Relaxed structures from a DFT study of these cases:
- the reaction Sc* + N2H4(g) → Sc(N2H4)* at a top Sc atom (originally bonded to 5 F) on ScF3(100) at its fivefold site
- the reaction Sc(N2H4)* + 3 F* → Sc vacancy + ScF3(N2H4)(g) at a top Sc atom (originally bonded to 5 F) on ScF3(100) at its fivefold site
- the reaction Sc* + 3 F* → Sc vacancy + ScF3(g) at a top Sc atom (originally bonded to 5 F) on ScF3(100) at its fivefold site
- the reaction Sc* + 3 F* + N2H4(g) → Sc vacancy + ScF3(N2H4)(g) at a top Sc atom (originally bonded to 5 F) on ScF3(100) at its fivefold site
- the etch reaction ScF3(s) + N2H4(g) → ScF3(N2H4)(g) of bulk ScF3 (Pm-3m)
- a top Sc atom (originally bonded to 5 F) carrying 1 N2H4 on ScF3(100) at its fivefold site

They can include metastable forms and reference structures, such as a clean host or a free molecule. Learned potentials proposed many of the starting structures, and made any amorphous part.

A slab (90 F, 4 H, 2 N and 30 Sc atoms), relaxed in r2SCAN+rVV10 with the first 35 atoms held:
126
Lattice="12.7155 0 0 0 12.7155 0 0 0 32.5" pbc="T T F"
F 8.837 1.39 6.002
F 1.21 3.934 6.002
F 6.298 6.477 6
F 11.379 9.02 6.001
F 3.749 11.561 6.002
Sc 8.912 1.263 7.825
Sc 1.282 3.806 7.824
Sc 6.368 6.349 7.822
Sc 11.455 8.892 7.823
Sc 3.825 11.435 7.824
F 10.866 0.598 7.906
F 0.639 1.844 7.917
F 3.237 3.141 7.907
F 5.725 4.387 7.915
F 8.323 5.684 7.906
F 10.812 6.931 7.918
F 0.694 8.227 7.903
F 3.183 9.474 7.919
F 5.78 10.771 7.904
F 8.268 12.017 7.918
F 4.487 0.663 8.087
F 6.963 1.904 8.101
F 9.573 3.205 8.089
F 12.049 4.447 8.099
F 1.943 5.748 8.091
F 4.419 6.989 8.096
F 7.029 8.292 8.088
F 9.506 9.533 8.1
F 12.117 10.835 8.087
F 1.877 12.076 8.102
Sc 0.005 0.001 8.293
Sc 5.091 2.544 8.293
Sc 10.177 5.087 8.293
Sc 2.548 7.63 8.292
Sc 7.634 10.173 8.293
F 8.961 1.18 9.988
F 1.296 3.72 9.977
F 6.413 6.221 9.977
F 11.531 8.832 9.974
F 3.911 11.324 9.977
F 12.65 0.105 10.208
F 5.055 2.681 10.207
F 10.113 5.178 10.209
F 2.476 7.753 10.212
F 7.537 10.299 10.206
Sc 1.278 3.807 11.931
Sc 6.363 6.354 11.929
F 6.929 8.284 11.939
Sc 11.445 8.893 11.928
Sc 3.819 11.442 11.927
F 1.889 12.01 11.93
F 4.4 0.658 12.021
Sc 8.91 1.261 11.977
F 6.958 1.856 12.048
F 1.837 5.748 12.04
F 4.424 6.924 12.026
F 9.511 9.472 12.012
F 9.495 3.214 12.058
F 3.2 3.251 12.075
F 12.065 4.382 12.086
F 10.884 6.971 12.064
F 12.027 10.818 12.091
F 10.853 0.679 12.176
F 0.711 1.886 12.194
F 5.789 4.443 12.24
F 8.282 5.784 12.201
F 0.653 8.332 12.217
F 3.247 9.519 12.201
F 5.728 10.863 12.246
F 8.32 12.035 12.165
Sc 5.086 2.547 12.263
Sc 10.178 5.089 12.268
Sc 2.544 7.627 12.272
Sc 7.624 10.16 12.261
Sc 0.016 12.706 12.266
F 8.875 1.316 13.952
F 1.341 3.858 14.02
F 6.339 6.555 14.011
F 11.314 8.867 14.012
F 3.662 11.596 14.005
F 4.869 2.541 14.218
F 10.303 5.266 14.225
F 2.604 7.533 14.233
F 7.602 9.889 14.212
F 0.25 12.561 14.217
F 10.813 0.541 15.735
F 8.306 12.032 15.734
F 6.993 1.983 15.773
F 9.497 3.215 15.774
Sc 1.31 3.792 15.936
Sc 6.371 6.424 15.924
Sc 11.408 8.847 15.928
Sc 3.762 11.482 15.916
Sc 8.903 1.264 15.969
F 0.575 8.226 16.103
F 3.16 9.595 16.128
F 0.682 1.913 16.172
F 5.723 4.553 16.17
F 8.243 5.797 16.191
F 5.634 10.828 16.15
F 4.413 0.614 16.274
Sc 5.153 2.557 16.31
F 12.16 4.413 16.265
Sc 10.168 5.02 16.318
F 1.92 5.658 16.265
F 4.505 7.014 16.279
F 9.551 9.468 16.28
Sc 7.624 10.234 16.3
F 12.075 10.693 16.264
Sc 12.652 12.692 16.303
F 3.159 3.193 16.407
F 10.833 7 16.425
Sc 2.536 7.632 16.361
F 6.962 8.259 16.444
F 1.924 12.055 16.451
F 12.172 0.18 18.102
N 8.252 0.947 18.093
N 9.555 1.577 18.094
F 5.64 2.434 18.114
F 9.98 4.546 18.119
F 7.741 10.743 18.099
F 2.468 7.73 18.194
H 8.256 0.018 18.51
H 10.28 0.996 18.513
H 7.528 1.533 18.507
H 9.546 2.509 18.506

A slab (90 F, 4 H, 2 N and 30 Sc atoms), relaxed in r2SCAN+rVV10 with the first 35 atoms held:
126
Lattice="12.7155 0 0 0 12.7155 0 0 0 32.5" pbc="T T F"
F 8.837 1.39 6.002
F 1.21 3.934 6.002
F 6.298 6.477 6
F 11.379 9.02 6.001
F 3.749 11.561 6.002
Sc 8.912 1.263 7.825
Sc 1.282 3.806 7.824
Sc 6.368 6.349 7.822
Sc 11.455 8.892 7.823
Sc 3.825 11.435 7.824
F 10.866 0.598 7.906
F 0.639 1.844 7.917
F 3.237 3.141 7.907
F 5.725 4.387 7.915
F 8.323 5.684 7.906
F 10.812 6.931 7.918
F 0.694 8.227 7.903
F 3.183 9.474 7.919
F 5.78 10.771 7.904
F 8.268 12.017 7.918
F 4.487 0.663 8.087
F 6.963 1.904 8.101
F 9.573 3.205 8.089
F 12.049 4.447 8.099
F 1.943 5.748 8.091
F 4.419 6.989 8.096
F 7.029 8.292 8.088
F 9.506 9.533 8.1
F 12.117 10.835 8.087
F 1.877 12.076 8.102
Sc 0.005 0.001 8.293
Sc 5.091 2.544 8.293
Sc 10.177 5.087 8.293
Sc 2.548 7.63 8.292
Sc 7.634 10.173 8.293
F 8.981 1.14 9.977
F 1.334 3.701 9.977
F 6.42 6.213 9.975
F 11.524 8.794 9.973
F 3.911 11.318 9.977
F 12.625 0.127 10.208
F 5.007 2.7 10.206
F 10.112 5.227 10.207
F 2.474 7.763 10.21
F 7.544 10.329 10.206
Sc 1.283 3.802 11.931
Sc 6.367 6.351 11.926
F 6.948 8.279 11.919
Sc 11.446 8.885 11.926
Sc 3.818 11.439 11.928
F 1.89 12.021 11.919
F 4.41 0.652 12.008
Sc 8.909 1.258 11.952
F 6.964 1.854 11.95
F 9.516 3.198 11.967
F 12.072 4.397 12.029
F 1.865 5.736 12.018
F 4.432 6.935 12.005
F 9.516 9.481 11.991
F 12.04 10.812 12.042
F 10.834 0.66 12.233
F 0.694 1.886 12.196
F 3.197 3.223 12.179
F 5.781 4.441 12.239
F 8.279 5.761 12.213
F 10.865 6.97 12.158
F 0.648 8.307 12.214
F 3.235 9.521 12.208
F 5.727 10.851 12.245
F 8.316 12.045 12.221
Sc 5.099 2.537 12.262
Sc 10.179 5.071 12.266
Sc 2.548 7.622 12.27
Sc 7.626 10.156 12.258
Sc 0.013 12.7 12.263
F 8.785 1.471 13.939
F 1.251 3.906 14.011
F 6.321 6.573 13.999
F 11.335 8.952 14.002
F 3.663 11.608 14.003
F 5.075 2.45 14.226
F 10.263 5.05 14.23
F 2.61 7.515 14.227
F 7.621 9.873 14.203
F 0.242 12.542 14.208
F 10.825 0.576 15.722
F 8.276 12.033 15.722
Sc 8.922 1.218 15.921
Sc 1.289 3.807 15.926
Sc 6.369 6.397 15.911
Sc 11.423 8.873 15.915
Sc 3.771 11.47 15.915
F 7.022 1.839 16.143
F 0.688 1.918 16.14
F 9.583 3.107 16.127
F 5.752 4.513 16.102
F 8.24 5.752 16.116
F 0.585 8.239 16.093
F 3.17 9.585 16.106
F 5.64 10.803 16.117
F 4.411 0.597 16.3
F 3.153 3.188 16.262
F 12.154 4.42 16.312
F 1.918 5.66 16.271
F 4.507 6.985 16.28
F 10.836 7.006 16.284
F 9.562 9.479 16.272
Sc 7.621 10.201 16.298
F 12.081 10.716 16.268
Sc 12.677 12.701 16.305
Sc 5.127 2.545 16.353
Sc 10.174 5.038 16.361
Sc 2.543 7.628 16.362
F 6.976 8.229 16.435
F 1.932 12.048 16.442
F 12.168 0.21 18.077
N 9.092 0.872 18.139
F 7.739 10.74 18.072
F 5.345 2.605 18.185
F 9.986 4.877 18.191
F 2.474 7.752 18.189
H 8.613 0.017 18.431
H 10.062 0.73 18.433
H 7.593 2.079 18.716
H 9.054 2.795 18.721
N 8.564 1.943 18.992

A slab (90 F, 4 H, 2 N and 30 Sc atoms), relaxed in r2SCAN+rVV10 with the first 35 atoms held:
126
Lattice="12.7155 0 0 0 12.7155 0 0 0 32.5" pbc="T T F"
F 8.837 1.39 6.002
F 1.21 3.934 6.002
F 6.298 6.477 6
F 11.379 9.02 6.001
F 3.749 11.561 6.002
Sc 8.912 1.263 7.825
Sc 1.282 3.806 7.824
Sc 6.368 6.349 7.822
Sc 11.455 8.892 7.823
Sc 3.825 11.435 7.824
F 10.866 0.598 7.906
F 0.639 1.844 7.917
F 3.237 3.141 7.907
F 5.725 4.387 7.915
F 8.323 5.684 7.906
F 10.812 6.931 7.918
F 0.694 8.227 7.903
F 3.183 9.474 7.919
F 5.78 10.771 7.904
F 8.268 12.017 7.918
F 4.487 0.663 8.087
F 6.963 1.904 8.101
F 9.573 3.205 8.089
F 12.049 4.447 8.099
F 1.943 5.748 8.091
F 4.419 6.989 8.096
F 7.029 8.292 8.088
F 9.506 9.533 8.1
F 12.117 10.835 8.087
F 1.877 12.076 8.102
Sc 0.005 0.001 8.293
Sc 5.091 2.544 8.293
Sc 10.177 5.087 8.293
Sc 2.548 7.63 8.292
Sc 7.634 10.173 8.293
F 8.991 1.139 9.986
F 1.35 3.692 9.971
F 6.422 6.221 9.976
F 11.523 8.794 9.972
F 3.913 11.315 9.974
F 12.613 0.133 10.206
F 4.988 2.7 10.204
F 10.097 5.23 10.205
F 2.481 7.766 10.209
F 7.55 10.329 10.207
F 6.986 1.904 11.924
Sc 1.288 3.805 11.922
Sc 6.374 6.352 11.929
F 7.007 8.264 11.929
Sc 11.451 8.888 11.924
Sc 3.821 11.44 11.925
F 1.908 12.073 11.907
F 4.462 0.636 12.009
Sc 8.911 1.261 11.961
F 9.573 3.181 11.98
F 12.091 4.452 11.983
F 1.927 5.721 12
F 4.458 6.991 12.016
F 9.538 9.534 11.998
F 12.092 10.8 12.036
F 0.649 1.906 12.193
F 3.182 3.174 12.216
F 5.734 4.46 12.226
F 8.27 5.711 12.215
F 10.819 6.99 12.162
F 0.638 8.259 12.206
F 3.19 9.539 12.208
F 5.716 10.804 12.241
F 8.275 12.064 12.231
F 10.82 0.617 12.258
Sc 5.106 2.538 12.264
Sc 10.187 5.073 12.262
Sc 2.555 7.623 12.27
Sc 7.632 10.159 12.262
Sc 0.016 12.705 12.257
F 8.759 1.483 13.96
F 1.187 3.949 13.988
F 6.342 6.563 14.004
F 11.357 8.961 13.999
F 3.67 11.601 13.998
F 5.167 2.438 14.216
F 10.282 5.041 14.226
F 2.601 7.507 14.227
F 7.633 9.89 14.21
F 0.267 12.549 14.201
F 10.839 0.594 15.705
F 8.289 12.043 15.754
Sc 8.923 1.229 15.936
Sc 1.301 3.816 15.897
Sc 6.387 6.393 15.917
Sc 11.44 8.882 15.912
Sc 3.784 11.469 15.911
F 3.171 3.191 16.047
F 0.698 1.93 16.15
F 5.791 4.511 16.121
F 8.265 5.765 16.124
F 0.597 8.245 16.113
F 3.178 9.582 16.095
F 5.652 10.794 16.131
F 9.591 3.112 16.152
F 4.439 0.587 16.263
F 7.04 1.846 16.258
F 12.164 4.426 16.297
F 1.929 5.658 16.295
F 4.52 6.984 16.267
F 10.85 7.013 16.267
F 9.579 9.484 16.273
Sc 7.633 10.2 16.31
F 12.092 10.73 16.251
Sc 12.695 12.712 16.285
Sc 5.131 2.547 16.357
Sc 10.194 5.046 16.356
Sc 2.557 7.627 16.365
F 6.992 8.229 16.442
F 1.946 12.055 16.436
F 12.192 0.187 18.072
N 9.274 0.832 18.145
F 7.766 10.721 18.087
F 4.946 2.678 18.174
F 10.067 4.895 18.195
F 2.508 7.766 18.192
H 10.239 0.524 18.307
H 8.66 0.061 18.413
H 9.412 2.784 18.601
N 8.918 1.972 18.96
H 9.255 1.819 19.906

A slab (90 F, 4 H, 2 N and 30 Sc atoms), relaxed in r2SCAN+rVV10 with the first 35 atoms held:
126
Lattice="12.7155 0 0 0 12.7155 0 0 0 32.5" pbc="T T F"
F 8.837 1.39 6.002
F 1.21 3.934 6.002
F 6.298 6.477 6
F 11.379 9.02 6.001
F 3.749 11.561 6.002
Sc 8.912 1.263 7.825
Sc 1.282 3.806 7.824
Sc 6.368 6.349 7.822
Sc 11.455 8.892 7.823
Sc 3.825 11.435 7.824
F 10.866 0.598 7.906
F 0.639 1.844 7.917
F 3.237 3.141 7.907
F 5.725 4.387 7.915
F 8.323 5.684 7.906
F 10.812 6.931 7.918
F 0.694 8.227 7.903
F 3.183 9.474 7.919
F 5.78 10.771 7.904
F 8.268 12.017 7.918
F 4.487 0.663 8.087
F 6.963 1.904 8.101
F 9.573 3.205 8.089
F 12.049 4.447 8.099
F 1.943 5.748 8.091
F 4.419 6.989 8.096
F 7.029 8.292 8.088
F 9.506 9.533 8.1
F 12.117 10.835 8.087
F 1.877 12.076 8.102
Sc 0.005 0.001 8.293
Sc 5.091 2.544 8.293
Sc 10.177 5.087 8.293
Sc 2.548 7.63 8.292
Sc 7.634 10.173 8.293
F 8.99 1.138 9.985
F 1.349 3.691 9.971
F 6.421 6.219 9.976
F 11.523 8.793 9.972
F 3.913 11.315 9.974
F 12.614 0.134 10.206
F 4.989 2.7 10.204
F 10.098 5.232 10.205
F 2.481 7.766 10.209
F 7.551 10.33 10.207
F 6.981 1.893 11.926
Sc 1.287 3.805 11.922
Sc 6.373 6.351 11.929
F 6.994 8.268 11.926
Sc 11.45 8.887 11.925
Sc 3.82 11.439 11.925
F 1.904 12.062 11.908
F 4.449 0.639 12.008
Sc 8.91 1.261 11.96
F 9.56 3.184 11.976
F 12.086 4.44 11.984
F 1.914 5.725 12
F 4.453 6.979 12.017
F 9.533 9.522 11.998
F 12.08 10.803 12.036
F 0.658 1.902 12.193
F 3.184 3.184 12.214
F 5.744 4.456 12.227
F 8.272 5.721 12.215
F 10.83 6.986 12.163
F 0.64 8.269 12.206
F 3.2 9.534 12.208
F 5.718 10.814 12.241
F 8.284 12.06 12.233
F 10.822 0.626 12.256
Sc 5.104 2.537 12.264
Sc 10.186 5.072 12.262
Sc 2.553 7.622 12.27
Sc 7.631 10.158 12.262
Sc 0.015 12.705 12.257
F 8.762 1.484 13.958
F 1.187 3.947 13.988
F 6.34 6.564 14.004
F 11.355 8.96 13.999
F 3.667 11.601 13.998
F 5.159 2.437 14.216
F 10.279 5.04 14.226
F 2.599 7.506 14.228
F 7.63 9.886 14.21
F 0.264 12.547 14.202
F 10.836 0.59 15.705
F 8.286 12.041 15.75
Sc 8.921 1.226 15.934
Sc 1.299 3.815 15.898
Sc 6.384 6.392 15.917
Sc 11.437 8.881 15.912
Sc 3.781 11.468 15.91
F 0.693 1.928 16.149
F 9.588 3.111 16.147
F 3.168 3.188 16.054
F 5.789 4.509 16.12
F 8.263 5.764 16.125
F 0.594 8.243 16.113
F 3.174 9.581 16.096
F 5.648 10.791 16.128
F 4.436 0.586 16.266
F 7.036 1.841 16.25
F 12.162 4.426 16.295
F 1.926 5.657 16.296
F 4.517 6.982 16.267
F 10.846 7.012 16.269
F 9.576 9.484 16.273
Sc 7.629 10.199 16.309
F 12.09 10.728 16.253
Sc 12.691 12.71 16.286
Sc 5.129 2.545 16.358
Sc 10.192 5.044 16.354
Sc 2.554 7.625 16.365
F 6.989 8.227 16.444
F 1.942 12.054 16.435
F 12.19 0.189 18.074
N 9.269 0.84 18.145
F 7.763 10.724 18.085
F 4.954 2.678 18.176
F 10.064 4.885 18.193
F 2.504 7.764 18.192
H 10.236 0.546 18.32
H 8.662 0.064 18.413
H 9.394 2.794 18.594
N 8.887 1.984 18.942
H 9.192 1.837 19.899

A molecule (3 F, 4 H, 2 N and 1 Sc atoms), relaxed in r2SCAN+rVV10:
10
pbc="F F F"
Sc 0.652 -1.241 0.739
F 1.154 -2.525 -0.503
F -1.114 -1.191 1.374
F 1.973 -0.53 1.838
N 0.251 0.675 -0.432
N -1.128 0.688 -0.85
H 0.823 0.752 -1.268
H 0.492 1.46 0.172
H -1.44 1.645 -0.975
H -1.662 0.267 -0.095

A molecule (3 F, 4 H, 2 N and 1 Sc atoms), relaxed in r2SCAN+rVV10:
10
pbc="F F F"
Sc -0.738 -0.781 0.979
F 0.001 -1.858 2.301
F -1.427 -1.568 -0.575
F -1.394 0.914 1.429
N 0.94 0.142 -0.192
N 0.249 0.968 -1.196
H 1.569 0.774 0.295
H 1.548 -0.479 -0.719
H -0.38 0.32 -1.67
H -0.368 1.568 -0.651
